Simulation summary

DFT-HSE06 predicts that BeZn3S4 (space group R3m) (+0.8% uniaxial strain along [1-100]) has a calculated min. direct gap of 3.798 eV.